Relaxed structures from a DFT study of Fe on Ge's site in Ge (Fd-3m)

They can include metastable forms and reference structures, such as a clean host or a free molecule. Learned potentials proposed many of the starting structures, and made any amorphous part.

A periodic cell (FeGe255, charge -1, net moment 3 μB), relaxed in r2SCAN:
256
Lattice="-11.3521 11.3521 11.3521 11.3521 -11.3521 11.3521 11.3521 11.3521 -11.3521" pbc="T T T"
Ge 9.931 12.768 -9.932
Ge 8.515 8.519 -8.514
Ge 7.094 7.101 -7.095
Ge 12.772 7.092 -7.094
Ge 9.936 9.932 -7.088
Ge 7.126 12.77 -7.06
Ge 8.512 5.678 -5.678
Ge 5.676 8.518 -5.671
Ge 11.355 8.51 -5.671
Ge 8.537 11.352 -5.651
Ge 5.683 14.19 -5.668
Ge 7.092 4.258 -4.258
Ge 4.258 7.097 -4.254
Ge 9.937 7.086 -4.253
Ge 15.607 7.08 -4.251
Ge 7.101 9.931 -4.251
Ge 4.258 12.769 -4.255
Ge 2.838 2.839 -2.839
Ge 17.016 5.649 -2.827
Ge 5.675 5.676 -2.837
Ge 11.355 5.657 -2.837
Ge 2.837 8.516 -2.837
Ge 8.519 8.509 -2.834
Ge 14.189 8.503 -2.834
Ge 5.681 11.354 -2.835
Ge 2.839 14.189 -2.837
Ge 9.944 4.231 -1.414
Ge 15.597 4.21 -1.414
Ge 4.257 4.255 -1.418
Ge 1.419 7.095 -1.418
Ge 7.1 7.089 -1.417
Ge 12.774 7.076 -1.416
Ge 4.26 9.933 -1.418
Ge 9.94 9.929 -1.415
Ge 7.101 12.774 -1.417
Ge 4.257 15.61 -1.418
Ge 1.418 18.45 -1.418
Ge 2.838 0 0
Ge 8.52 0 0
Fe 14.19 0.001 0
Ge 19.86 0 0
Ge -0.002 2.835 0.001
Ge 5.677 2.835 -0.001
Ge 11.378 2.784 -0.021
Ge 17.001 2.783 0.021
Ge 14.19 5.647 0
Ge 2.838 5.675 0
Ge 8.521 5.662 -0.002
Ge 5.68 8.512 0
Ge 11.357 8.503 -0.001
Ge 2.838 11.353 0
Ge 8.52 11.353 0
Ge 5.68 14.194 0
Ge 2.838 17.03 0
Ge 1.418 -1.418 1.421
Ge 7.097 -1.415 1.42
Ge 18.441 -1.412 1.43
Ge 12.788 -1.3 1.412
Ge 15.592 1.301 1.413
Ge 4.257 1.419 1.421
Ge 9.938 1.413 1.43
Ge 12.782 4.21 1.415
Ge 18.435 4.231 1.414
Ge 1.418 4.255 1.418
Ge 7.095 4.253 1.42
Ge 4.256 7.095 1.419
Ge 9.941 7.079 1.417
Ge 15.605 7.076 1.416
Ge 1.416 9.933 1.419
Ge 7.101 9.931 1.417
Ge 4.26 12.772 1.419
Ge 1.419 15.61 1.418
Ge -1.42 18.452 1.42
Ge 2.838 -2.838 2.84
Ge 8.512 -2.834 2.845
Ge 14.163 -2.789 2.825
Ge 0 0.002 2.843
Ge 5.675 -0.001 2.842
Ge -2.836 2.835 2.845
Ge 2.838 2.839 2.84
Ge 8.513 2.834 2.838
Ge 14.217 2.79 2.826
Ge 11.364 5.649 2.828
Ge 0 5.676 2.837
Ge 5.676 5.675 2.835
Ge 17.024 5.657 2.837
Ge 2.839 8.516 2.837
Ge 8.523 8.506 2.832
Ge 14.191 8.503 2.834
Ge -0.005 11.354 2.836
Ge 5.68 11.351 2.836
Ge 2.837 14.189 2.837
Ge -0.001 17.03 2.835
Ge 11.32 -0.021 2.877
Ge 17.061 0.022 2.877
Ge 9.949 9.93 4.24
Ge 7.092 -4.258 4.259
Ge 12.776 -4.237 4.257
Ge 4.256 -1.421 4.262
Ge 9.902 -1.417 4.292
Ge 15.618 -1.416 4.259
Ge 1.42 1.422 4.262
Ge 7.091 1.421 4.264
Ge 12.762 1.417 4.258
Ge 15.604 4.238 4.258
Ge -1.417 4.258 4.259
Ge 4.256 4.26 4.258
Ge 9.933 4.252 4.257
Ge 1.417 7.097 4.254
Ge 7.098 7.093 4.251
Ge 12.773 7.08 4.251
Ge -1.426 9.931 4.251
Ge 4.258 9.936 4.256
Ge 1.418 12.769 4.256
Ge 7.101 12.774 4.251
Ge -1.422 15.612 4.251
Ge 4.258 15.608 4.254
Ge 8.512 -5.677 5.678
Ge 14.188 -5.666 5.676
Ge 5.671 -2.845 5.684
Ge 11.345 -2.837 5.684
Ge 2.838 0 5.681
Ge 8.491 0 5.701
Ge 14.19 0 5.675
Ge 0.004 2.845 5.684
Ge 5.673 2.843 5.681
Ge 11.352 2.835 5.681
Ge -2.837 5.678 5.678
Ge 2.84 5.685 5.676
Ge 8.516 5.675 5.674
Ge 14.192 5.667 5.676
Ge 0 8.518 5.671
Ge 5.683 8.515 5.668
Ge 11.357 8.507 5.669
Ge -2.862 11.352 5.651
Ge 2.838 11.353 5.678
Ge 8.537 11.353 5.652
Ge -0.007 14.19 5.668
Ge 5.676 14.187 5.671
Ge 2.836 17.019 5.676
Ge 12.772 -7.091 7.094
Ge 9.93 -4.259 7.101
Ge 1.422 -1.423 7.101
Ge 7.078 -1.422 7.112
Ge 12.77 -1.416 7.097
Ge -1.402 1.422 7.113
Ge 4.254 1.424 7.101
Ge 9.926 1.422 7.101
Ge -4.254 4.26 7.101
Ge 1.42 4.272 7.101
Ge 7.09 4.267 7.099
Ge 12.769 4.256 7.099
Ge -1.419 7.101 7.095
Ge 4.252 7.114 7.095
Ge 9.936 7.095 7.094
Ge 15.608 7.092 7.094
Ge -4.261 9.931 7.089
Ge 1.409 9.936 7.094
Ge 7.125 9.935 7.06
Ge -1.45 12.77 7.06
Ge 4.266 12.768 7.094
Ge 1.424 15.59 7.095
Ge 7.094 15.604 7.095
Ge 11.351 -5.677 8.517
Ge 8.505 -2.846 8.521
Ge 0.011 0 8.526
Ge 5.664 0.001 8.525
Ge 11.347 -0.001 8.517
Ge -2.829 2.846 8.521
Ge 2.839 2.85 8.518
Ge 8.508 2.844 8.518
Ge -5.676 5.678 8.517
Ge 0.012 5.703 8.525
Ge 5.672 5.696 8.515
Ge 11.352 5.677 8.516
Ge -8.515 8.514 8.513
Ge -2.839 8.519 8.515
Ge 8.516 8.518 8.507
Ge 2.865 8.562 8.526
Ge 5.708 11.33 8.476
Ge -5.677 11.354 8.51
Ge -0.033 11.375 8.475
Ge 2.81 14.142 8.527
Ge -2.84 14.187 8.507
Ge 8.514 14.185 8.515
Ge 12.77 -9.933 9.932
Ge 9.932 -7.099 9.933
Ge 7.086 -4.273 9.935
Ge 4.251 -1.425 9.938
Ge 9.927 -1.421 9.935
Ge 1.424 1.426 9.939
Ge 7.088 1.424 9.937
Ge 12.768 1.42 9.934
Ge -1.411 4.274 9.935
Ge 4.253 4.276 9.936
Ge 9.927 4.264 9.935
Ge -4.257 7.099 9.933
Ge 1.43 7.143 9.937
Ge 7.084 7.121 9.938
Ge -7.095 9.934 9.932
Ge -1.414 9.941 9.922
Ge 9.931 9.937 9.932
Ge 4.24 10.05 9.941
Ge 1.434 12.653 9.941
Ge -4.255 12.768 9.932
Ge 7.089 12.764 9.922
Ge 8.507 5.691 11.35
Ge 5.65 8.569 11.331
Ge 8.506 -5.691 11.355
Ge 5.67 -2.849 11.354
Ge 11.348 -2.841 11.352
Ge 2.838 0 11.352
Ge 8.507 0 11.352
Ge 0.005 2.85 11.354
Ge 5.67 2.85 11.351
Ge 11.348 2.841 11.352
Ge -2.83 5.692 11.355
Ge 2.838 5.706 11.352
Ge -5.675 8.518 11.354
Ge 11.35 8.518 11.351
Ge 0.027 8.571 11.372
Ge 9.927 -4.264 12.769
Ge 1.424 -1.425 12.766
Ge 7.088 -1.423 12.768
Ge -1.413 1.424 12.768
Ge 4.251 1.426 12.766
Ge 9.927 1.422 12.769
Ge -4.251 4.265 12.769
Ge 1.422 4.276 12.769
Ge 7.086 4.273 12.769
Ge -7.095 7.097 12.77
Ge -1.407 7.123 12.766
Ge 4.246 7.143 12.767
Ge 8.508 -2.843 14.186
Ge 0.011 0.001 14.179
Ge 5.664 0 14.179
Ge -2.833 2.844 14.186
Ge 2.837 2.85 14.186
Ge 8.505 2.846 14.184
Ge -5.677 5.677 14.189
Ge 0.003 5.696 14.189
Ge 5.664 5.703 14.18
Ge 7.09 -4.266 15.605
Ge 4.253 -1.423 15.604
Ge 1.422 1.424 15.604
Ge 7.078 1.423 15.592
Ge -1.415 4.267 15.605
Ge 4.255 4.272 15.603
Ge 5.673 -2.842 17.024
Ge 2.838 0 17.023
Ge 0.002 2.843 17.024
Ge 5.671 2.846 17.021
Ge 1.42 -1.421 18.442
Ge -1.416 1.421 18.441
Ge 4.256 1.422 18.442
Ge 0 -0.001 19.862

A periodic cell (FeGe255, charge -1, net moment 5 μB), relaxed in HSE06:
256
Lattice="-11.372 11.372 11.372 11.372 -11.372 11.372 11.372 11.372 -11.372" pbc="T T T"
Ge 11.369 11.373 -8.529
Ge 12.793 7.112 -7.112
Ge 9.947 9.95 -7.108
Ge 7.114 12.79 -7.1
Ge 8.527 5.688 -5.688
Ge 14.213 5.692 -5.692
Ge 11.37 8.53 -5.687
Ge 8.535 11.374 -5.68
Ge 5.687 14.217 -5.688
Ge 7.107 4.265 -4.264
Ge 12.797 4.272 -4.271
Ge 18.477 4.263 -4.262
Ge 9.95 7.108 -4.264
Ge 15.636 7.105 -4.263
Ge 7.106 9.95 -4.267
Ge 2.843 2.84 -2.839
Ge 8.53 2.845 -2.844
Ge 14.192 2.841 -2.841
Ge 19.894 2.838 -2.838
Ge 5.684 5.688 -2.844
Ge 11.37 5.684 -2.844
Ge 17.052 5.679 -2.838
Ge 8.527 8.53 -2.844
Ge 14.214 8.526 -2.842
Ge 5.685 11.373 -2.846
Ge 2.844 14.214 -2.846
Ge 1.419 1.42 -1.42
Ge 7.112 1.42 -1.42
Ge 12.807 1.407 -1.407
Ge 18.464 1.42 -1.42
Ge 15.635 4.25 -1.42
Ge 4.265 4.264 -1.421
Ge 9.943 4.272 -1.417
Ge 1.421 7.108 -1.422
Ge 7.102 7.112 -1.421
Ge 12.794 7.102 -1.42
Ge 9.95 9.95 -1.421
Ge 4.262 9.952 -1.423
Ge 1.423 12.792 -1.423
Ge 7.107 12.793 -1.422
Ge 4.264 15.636 -1.422
Ge 1.42 18.48 -1.421
Ge 2.843 0 0
Ge 8.538 0 0
Fe 14.215 0 0
Ge 19.891 0 0
Ge -0.003 2.842 0.001
Ge 5.688 2.842 -0.001
Ge 11.373 2.841 -0.022
Ge 17.056 2.841 0.023
Ge 2.843 5.686 0
Ge 8.522 5.692 -0.001
Ge 14.215 5.677 0
Ge 0.003 8.532 0
Ge 5.682 8.532 0
Ge 11.372 8.526 -0.001
Ge 2.843 11.372 0
Ge 8.529 11.372 0
Ge 0.003 14.212 0
Ge 5.682 14.212 0
Ge 2.843 17.058 0
Ge 1.419 -1.42 1.42
Ge 7.112 -1.42 1.421
Ge 12.808 -1.406 1.407
Ge 18.464 -1.42 1.42
Ge 4.266 1.42 1.42
Ge 9.965 1.42 1.42
Ge 15.621 1.407 1.407
Ge 21.317 1.42 1.421
Ge 12.794 4.25 1.42
Ge 1.42 4.264 1.421
Ge 7.11 4.264 1.422
Ge -1.417 7.112 1.422
Ge 4.264 7.108 1.423
Ge 9.951 7.105 1.422
Ge 15.635 7.102 1.421
Ge 1.423 9.952 1.424
Ge 7.107 9.951 1.423
Ge -1.422 12.793 1.423
Ge 4.263 12.792 1.424
Ge 1.421 15.636 1.423
Ge 7.102 15.632 1.422
Ge 2.843 -2.84 2.84
Ge 8.53 -2.844 2.845
Ge 14.192 -2.841 2.842
Ge 19.894 -2.838 2.838
Ge 5.688 -0.001 2.843
Ge 11.373 -0.022 2.842
Ge 17.056 0.022 2.842
Ge -2.845 2.845 2.845
Ge 2.843 2.84 2.84
Ge 8.535 2.838 2.838
Ge 14.237 2.842 2.842
Ge 0.001 5.688 2.845
Ge 5.687 5.684 2.842
Ge 11.377 5.679 2.838
Ge -2.842 8.53 2.845
Ge 2.844 8.53 2.846
Ge 8.53 8.528 2.842
Ge 0 11.373 2.846
Ge 5.685 11.371 2.846
Ge 2.842 14.214 2.846
Ge 8.527 14.214 2.845
Ge -0.002 17.06 2.842
Ge 5.684 17.056 2.845
Ge 15.635 -1.42 4.25
Ge 12.794 1.42 4.25
Ge 7.107 -4.265 4.265
Ge 12.797 -4.271 4.272
Ge 18.477 -4.262 4.263
Ge 4.265 -1.421 4.264
Ge 9.943 -1.418 4.272
Ge 1.42 1.421 4.264
Ge 7.11 1.422 4.264
Ge -1.422 4.265 4.265
Ge 4.264 4.26 4.26
Ge 9.952 4.263 4.263
Ge 15.632 4.272 4.272
Ge -4.265 7.108 4.265
Ge 1.421 7.109 4.267
Ge 7.107 7.107 4.265
Ge 12.793 7.105 4.264
Ge -1.421 9.95 4.267
Ge 4.263 9.952 4.27
Ge 9.955 9.951 4.26
Ge 1.422 12.792 4.27
Ge 7.106 12.794 4.267
Ge -1.422 15.637 4.265
Ge 4.264 15.636 4.267
Ge 8.527 -5.688 5.688
Ge 14.213 -5.692 5.692
Ge 5.684 -2.844 5.688
Ge 11.37 -2.845 5.684
Ge 17.052 -2.838 5.68
Ge 2.843 0 5.686
Ge 8.522 -0.002 5.692
Ge 14.215 0 5.677
Ge 0.001 2.844 5.688
Ge 5.687 2.842 5.685
Ge 11.377 2.838 5.68
Ge -2.842 5.688 5.688
Ge 2.844 5.68 5.68
Ge 8.53 5.684 5.684
Ge 14.216 5.692 5.692
Ge -5.685 8.53 5.688
Ge 0.005 8.534 5.693
Ge 5.687 8.528 5.688
Ge 11.373 8.528 5.685
Ge -2.85 11.374 5.68
Ge 2.843 11.372 5.696
Ge 8.535 11.37 5.68
Ge -0.002 14.217 5.688
Ge 5.68 14.21 5.693
Ge 12.793 -7.112 7.112
Ge 9.95 -4.265 7.108
Ge 15.636 -4.263 7.105
Ge 1.421 -1.422 7.108
Ge 7.102 -1.421 7.112
Ge 12.794 -1.42 7.102
Ge -1.417 1.421 7.112
Ge 4.264 1.423 7.108
Ge 9.951 1.422 7.105
Ge 15.635 1.42 7.102
Ge -4.265 4.265 7.108
Ge 1.421 4.267 7.109
Ge 7.107 4.264 7.108
Ge 12.793 4.264 7.105
Ge -7.108 7.112 7.112
Ge -1.42 7.11 7.11
Ge 4.26 7.101 7.101
Ge 9.95 7.107 7.108
Ge -4.262 9.95 7.109
Ge 1.422 9.952 7.123
Ge 7.114 9.954 7.101
Ge -7.107 12.793 7.108
Ge -1.429 12.79 7.101
Ge 4.263 12.792 7.123
Ge 9.947 12.794 7.109
Ge 11.37 -5.688 8.53
Ge 8.527 -2.844 8.53
Ge 14.214 -2.842 8.526
Ge 0.003 0 8.533
Ge 5.682 0 8.533
Ge 11.372 -0.001 8.526
Ge -2.842 2.844 8.53
Ge 2.844 2.846 8.53
Ge 8.53 2.842 8.528
Ge -5.685 5.688 8.53
Ge 0.005 5.693 8.534
Ge 5.687 5.688 8.528
Ge 11.373 5.684 8.528
Ge -8.529 8.532 8.533
Ge -2.837 8.534 8.534
Ge 2.865 8.531 8.531
Ge 8.527 8.528 8.528
Ge 5.684 11.35 8.531
Ge -5.684 11.373 8.53
Ge 0.001 11.394 8.531
Ge 11.369 11.371 8.53
Ge 9.95 -1.421 9.95
Ge 9.947 -7.108 9.95
Ge 7.106 -4.267 9.95
Ge 4.263 -1.423 9.952
Ge 1.423 1.424 9.952
Ge 7.107 1.423 9.951
Ge -1.421 4.267 9.95
Ge 4.263 4.27 9.952
Ge 9.955 4.26 9.951
Ge -4.262 7.109 9.95
Ge 1.422 7.122 9.952
Ge 7.114 7.101 9.955
Ge -7.106 9.952 9.952
Ge -1.407 9.952 9.952
Ge 4.249 9.965 9.966
Ge 9.945 9.952 9.952
Ge 5.684 8.531 11.35
Ge 8.535 -5.68 11.374
Ge 5.685 -2.846 11.373
Ge 2.843 0 11.372
Ge 8.529 0 11.372
Ge 0 2.846 11.373
Ge 5.685 2.846 11.371
Ge -2.849 5.68 11.374
Ge 2.843 5.696 11.372
Ge 8.535 5.68 11.371
Ge -5.684 8.53 11.373
Ge 0.001 8.531 11.395
Ge 11.369 8.53 11.371
Ge 7.114 -7.1 12.79
Ge 1.423 -1.423 12.792
Ge 7.107 -1.422 12.793
Ge -1.422 1.423 12.793
Ge 4.262 1.424 12.792
Ge 1.422 4.27 12.793
Ge 7.106 4.267 12.794
Ge -7.107 7.108 12.793
Ge -1.429 7.101 12.79
Ge 4.263 7.122 12.792
Ge 9.947 7.109 12.794
Ge 5.687 -5.688 14.217
Ge 2.844 -2.846 14.215
Ge 0.003 0 14.212
Ge 5.682 0 14.212
Ge 2.841 2.846 14.215
Ge 8.527 2.844 14.214
Ge -0.002 5.688 14.217
Ge 5.68 5.693 14.21
Ge 4.264 -1.422 15.636
Ge 1.421 1.423 15.636
Ge 7.102 1.421 15.632
Ge -1.422 4.264 15.637
Ge 4.264 4.267 15.636
Ge 2.843 0 17.058
Ge -0.002 2.842 17.06
Ge 5.684 2.844 17.057
Ge 1.42 -1.421 18.48

A periodic cell (FeGe255, charge -2, net moment 4 μB), relaxed in HSE06:
256
Lattice="-11.372 11.372 11.372 11.372 -11.372 11.372 11.372 11.372 -11.372" pbc="T T T"
Ge 11.365 11.374 -8.531
Ge 12.793 7.117 -7.117
Ge 9.943 9.95 -7.11
Ge 7.112 12.784 -7.102
Ge 8.525 5.69 -5.689
Ge 14.21 5.699 -5.698
Ge 11.368 8.532 -5.69
Ge 8.535 11.377 -5.679
Ge 7.108 4.264 -4.264
Ge 12.802 4.28 -4.276
Ge 18.475 4.262 -4.261
Ge 9.949 7.109 -4.265
Ge 15.637 7.104 -4.264
Ge 7.104 9.95 -4.27
Ge 7.106 15.636 -4.265
Ge 2.842 2.836 -2.836
Ge 8.534 2.847 -2.844
Ge 14.172 2.846 -2.839
Ge 19.887 2.834 -2.833
Ge 5.684 5.689 -2.845
Ge 11.368 5.685 -2.846
Ge 17.048 5.676 -2.834
Ge 8.524 8.532 -2.846
Ge 14.213 8.525 -2.842
Ge 5.683 11.374 -2.849
Ge 1.417 1.418 -1.418
Ge 7.118 1.42 -1.419
Ge 12.821 1.401 -1.393
Ge 18.45 1.422 -1.416
Ge 15.634 4.242 -1.42
Ge 4.266 4.264 -1.42
Ge 9.938 4.28 -1.412
Ge 1.422 7.108 -1.423
Ge 7.098 7.117 -1.421
Ge 12.794 7.099 -1.42
Ge 9.95 9.949 -1.421
Ge 4.26 9.954 -1.425
Ge 1.424 12.79 -1.425
Ge 7.105 12.792 -1.424
Ge 4.263 15.636 -1.424
Ge 1.418 18.48 -1.42
Ge 2.842 0 0
Ge 8.547 0 0
Fe 14.214 0 -0.001
Ge 19.882 0 0
Ge 5.691 2.842 -0.001
Ge 11.375 2.845 -0.042
Ge 17.053 2.845 0.043
Ge 2.842 5.686 0
Ge 8.517 5.699 -0.004
Ge 14.214 5.671 0
Ge 0.006 8.536 0.001
Ge 5.678 8.536 0
Ge 11.372 8.525 -0.001
Ge 2.842 11.372 0
Ge 8.527 11.372 0
Ge 0.006 14.208 0
Ge 5.678 14.208 0
Ge 2.842 17.058 0
Ge 1.417 -1.418 1.418
Ge 7.118 -1.42 1.419
Ge 4.267 1.418 1.418
Ge 9.978 1.422 1.416
Ge 15.607 1.401 1.393
Ge 21.311 1.42 1.419
Ge 12.794 4.242 1.42
Ge 1.419 4.264 1.421
Ge 7.112 4.264 1.423
Ge -1.413 7.117 1.421
Ge 4.263 7.108 1.424
Ge 9.95 7.104 1.423
Ge 15.634 7.099 1.42
Ge 1.424 9.954 1.425
Ge 7.105 9.951 1.424
Ge -1.421 12.792 1.424
Ge 4.26 12.79 1.425
Ge 1.421 15.636 1.424
Ge 7.097 15.627 1.421
Ge 2.842 -2.836 2.836
Ge 8.534 -2.847 2.845
Ge 19.887 -2.834 2.833
Ge 5.691 -0.002 2.841
Ge 11.381 -0.036 2.834
Ge 17.047 0.036 2.833
Ge 2.843 2.836 2.836
Ge 8.541 2.834 2.833
Ge 14.257 2.845 2.84
Ge 19.894 2.847 2.845
Ge 0.001 5.689 2.846
Ge 5.688 5.683 2.842
Ge 11.38 5.676 2.834
Ge -2.84 8.532 2.847
Ge 2.844 8.53 2.849
Ge 8.53 8.527 2.842
Ge 14.216 8.525 2.843
Ge 0.001 11.374 2.849
Ge 5.683 11.37 2.849
Ge 2.841 14.214 2.849
Ge 8.524 14.212 2.847
Ge -0.003 17.061 2.842
Ge 5.684 17.055 2.846
Ge 15.63 -1.422 4.236
Ge 12.798 1.422 4.236
Ge 7.108 -4.264 4.264
Ge 18.475 -4.262 4.261
Ge 4.266 -1.42 4.263
Ge 9.944 -1.412 4.27
Ge 1.418 1.42 4.263
Ge 7.113 1.422 4.262
Ge -1.423 4.264 4.264
Ge 4.263 4.255 4.255
Ge 9.953 4.262 4.261
Ge 15.627 4.28 4.277
Ge -4.265 7.109 4.265
Ge 1.42 7.108 4.27
Ge 7.106 7.108 4.266
Ge 12.791 7.104 4.264
Ge -1.419 9.95 4.271
Ge 4.261 9.952 4.276
Ge 9.956 9.952 4.259
Ge 1.423 12.792 4.276
Ge 7.104 12.794 4.271
Ge -1.422 15.636 4.266
Ge 4.265 15.636 4.27
Ge 8.525 -5.69 5.69
Ge 14.21 -5.699 5.698
Ge 5.684 -2.845 5.688
Ge 11.37 -2.847 5.68
Ge 17.047 -2.834 5.673
Ge 2.842 0 5.685
Ge 8.522 -0.005 5.693
Ge 14.214 0 5.668
Ge 0 2.845 5.688
Ge 5.689 2.84 5.682
Ge 11.381 2.834 5.673
Ge 17.059 2.847 5.68
Ge -2.84 5.69 5.69
Ge 2.846 5.673 5.674
Ge 8.532 5.682 5.683
Ge 14.218 5.699 5.698
Ge -5.683 8.532 5.69
Ge 0.009 8.538 5.699
Ge 5.687 8.525 5.692
Ge 11.372 8.527 5.684
Ge -2.851 11.377 5.679
Ge 2.842 11.372 5.705
Ge 8.535 11.367 5.679
Ge -0.002 14.219 5.692
Ge 5.675 14.206 5.699
Ge 12.793 -7.117 7.117
Ge 9.95 -4.264 7.107
Ge 15.637 -4.264 7.102
Ge 1.421 -1.423 7.108
Ge 7.101 -1.42 7.113
Ge 12.795 -1.42 7.097
Ge -1.416 1.42 7.113
Ge 4.263 1.423 7.108
Ge 9.953 1.422 7.102
Ge 15.633 1.42 7.097
Ge 1.419 4.268 7.108
Ge 7.107 4.263 7.107
Ge 12.792 4.264 7.102
Ge -7.109 7.117 7.117
Ge -1.419 7.11 7.111
Ge 4.255 7.092 7.096
Ge 9.949 7.108 7.108
Ge -4.259 9.95 7.111
Ge 1.426 9.95 7.136
Ge 7.112 9.96 7.102
Ge -7.106 12.792 7.109
Ge -1.427 12.784 7.102
Ge 4.258 12.794 7.136
Ge 9.943 12.794 7.111
Ge 11.369 -5.689 8.531
Ge 8.526 -2.845 8.53
Ge 14.213 -2.842 8.523
Ge 0.004 0 8.534
Ge 5.681 0 8.534
Ge 11.373 -0.002 8.523
Ge -2.842 2.845 8.53
Ge 2.844 2.847 8.53
Ge 8.532 2.84 8.526
Ge 14.216 2.842 8.523
Ge -5.684 5.689 8.531
Ge 0.008 5.696 8.538
Ge 5.689 5.687 8.526
Ge 11.373 5.683 8.527
Ge -8.529 8.536 8.536
Ge -2.831 8.538 8.539
Ge 2.885 8.527 8.533
Ge 8.522 8.525 8.528
Ge 5.675 11.336 8.539
Ge -5.681 11.374 8.531
Ge 0.009 11.408 8.539
Ge 11.365 11.37 8.531
Ge 9.944 -7.108 9.95
Ge 7.106 -4.268 9.949
Ge 9.951 -1.421 9.948
Ge -1.421 4.267 9.949
Ge -4.26 7.108 9.95
Ge 4.262 -1.424 9.953
Ge 1.423 1.424 9.953
Ge 7.107 1.423 9.951
Ge 4.262 4.272 9.952
Ge 9.959 4.255 9.951
Ge 1.422 7.13 9.953
Ge 7.119 7.092 9.96
Ge -1.394 9.95 9.956
Ge -7.105 9.954 9.954
Ge 4.235 9.97 9.979
Ge 9.939 9.952 9.953
Ge 5.682 8.527 11.33
Ge 11.365 -8.53 11.374
Ge 8.54 -5.673 11.376
Ge 5.684 -2.847 11.374
Ge 2.842 0 11.372
Ge 8.529 0 11.372
Ge 0 2.847 11.374
Ge 5.684 2.847 11.371
Ge -2.856 5.673 11.376
Ge 2.842 5.701 11.372
Ge 8.54 5.673 11.368
Ge -5.681 8.53 11.374
Ge 0.003 8.527 11.415
Ge 11.365 8.53 11.371
Ge 7.119 -7.092 12.785
Ge 1.423 -1.424 12.791
Ge 7.107 -1.423 12.793
Ge -1.422 1.423 12.793
Ge 4.261 1.424 12.792
Ge 1.422 4.272 12.792
Ge 7.106 4.267 12.795
Ge -7.106 7.108 12.793
Ge -1.434 7.092 12.785
Ge 4.262 7.13 12.792
Ge 9.944 7.108 12.795
Ge 1.449 9.971 12.765
Ge 7.078 9.95 12.788
Ge 5.689 -5.687 14.219
Ge 0.004 -0.001 14.211
Ge 5.681 0 14.211
Ge 2.84 2.847 14.214
Ge 8.526 2.845 14.214
Ge -0.005 5.687 14.219
Ge 5.676 5.696 14.206
Ge 2.8 8.527 14.212
Ge 4.263 -1.423 15.637
Ge 1.421 1.423 15.637
Ge 7.101 1.42 15.631
Ge -1.423 4.263 15.637
Ge 4.265 4.267 15.636
Ge 1.43 7.092 15.649
Ge 2.842 0 17.059
Ge -0.004 2.84 17.062
Ge 5.684 2.845 17.056
Ge 1.418 -1.421 18.481
